Calculated properties

Within r2SCAN, Ir5Hf2Ge (space group Pbam) is found to have an electronic density of states at the Fermi level N(E_F) of 0.32 per eV per atom. AlWCo2 (space group P4/mmm) was studied in r2SCAN, where its electronic density of states at the Fermi level N(E_F) equals 0.30 per eV per atom. V2NiSe4 (space group C2/m) was studied in r2SCAN, where its electronic density of states at the Fermi level N(E_F) equals 0.079 per eV per atom. Ca3Mg2 (space group P4/mbm) was studied in r2SCAN, where its electronic density of states at the Fermi level N(E_F) equals 0.93 per eV per atom. Within r2SCAN, Al2Pd5 (space group Ibam) is found to have an electronic density of states at the Fermi level N(E_F) of 0.32 per eV per atom. Within r2SCAN, NiCoP (space group F-43m) is found to have an electronic density of states at the Fermi level N(E_F) of 0.41 per eV per atom. Within r2SCAN, Sc4GeC2Bi (space group P-6m2) is found to have an electronic density of states at the Fermi level N(E_F) of 0.33 per eV per atom. Within r2SCAN, PtRh3Sr2As4 (space group P-4m2) is found to have an electronic density of states at the Fermi level N(E_F) of 0.57 per eV per atom. Within r2SCAN, Ga3Cu5 (space group Cmmm) is found to have an electronic density of states at the Fermi level N(E_F) of 0.27 per eV per atom. Within r2SCAN, MnRh4Ga5 (space group P4/mmm) is found to have an electronic density of states at the Fermi level N(E_F) of 0.29 per eV per atom. NiAs-type TiAs (space group P63/mmc) was studied in r2SCAN, where its electronic density of states at the Fermi level N(E_F) equals 0.80 per eV per atom. Within r2SCAN, Pd4As3Se5 (space group R3) is found to have an electronic density of states at the Fermi level N(E_F) of 0.44 per eV per atom. Within r2SCAN, MnCr2V (space group F-43m) is found to have an electronic density of states at the Fermi level N(E_F) of 0.19 per eV per atom. Within r2SCAN, Ir3BaGe2 (space group P6/mmm) is found to have an electronic density of states at the Fermi level N(E_F) of 0.30 per eV per atom. Ac2CoRhO6 (space group P21/c) was studied in r²SCAN+U, where its electronic density of states at the Fermi level N(E_F) equals 0.18 per eV per atom. Within r2SCAN, ZrSc2YS4 (space group P2/m) is found to have an electronic density of states at the Fermi level N(E_F) of 0.53 per eV per atom. Ni3P (space group Cmcm) was studied in r2SCAN, where its electronic density of states at the Fermi level N(E_F) equals 0.39 per eV per atom. In4ZnMg4 (space group I4/mmm) was studied in r2SCAN, where its electronic density of states at the Fermi level N(E_F) equals 0.39 per eV per atom. TiCeGe (space group I4/mmm) was studied in r2SCAN, where its electronic density of states at the Fermi level N(E_F) equals 0.45 per eV per atom. Sc6Fe2In (space group Immm) was studied in r2SCAN, where its electronic density of states at the Fermi level N(E_F) equals 0.82 per eV per atom. Ni5Co7 (space group Pmm2) was studied in r2SCAN, where its electronic density of states at the Fermi level N(E_F) equals 0.97 per eV per atom. Within r2SCAN, GaPt3B (space group P2_1/m) is found to have an electronic density of states at the Fermi level N(E_F) of 0.23 per eV per atom. Within r2SCAN, Hf4SrS8 (space group R-3m) is found to have an electronic density of states at the Fermi level N(E_F) of 0.32 per eV per atom. Within r2SCAN, MoPdPt6 (space group P4/mmm) is found to have an electronic density of states at the Fermi level N(E_F) of 0.87 per eV per atom. Al3PdY (space group Pnma) was studied in r2SCAN, where its electronic density of states at the Fermi level N(E_F) equals 0.36 per eV per atom. MoMn2PtN (space group P4/mmm) was studied in r2SCAN, where its electronic density of states at the Fermi level N(E_F) equals 0.71 per eV per atom. Within r2SCAN, AlPt5Y (space group P4/mmm) is found to have an electronic density of states at the Fermi level N(E_F) of 0.53 per eV per atom. C15 ZrMo2 (space group Fd-3m) was studied in r2SCAN, where its electronic density of states at the Fermi level N(E_F) equals 0.50 per eV per atom. Within r2SCAN, ZrSi2-type HfSi2 is found to have an electronic density of states at the Fermi level N(E_F) of 0.21 per eV per atom. Fe3MoTi4 (space group P4/mmm) was studied in r2SCAN, where its electronic density of states at the Fermi level N(E_F) equals 0.50 per eV per atom. AlTa5B2 (space group I4/mcm) was studied in r2SCAN, where its electronic density of states at the Fermi level N(E_F) equals 0.40 per eV per atom. Within r2SCAN, Sc3FeSi3 (space group C2/m) is found to have an electronic density of states at the Fermi level N(E_F) of 0.46 per eV per atom.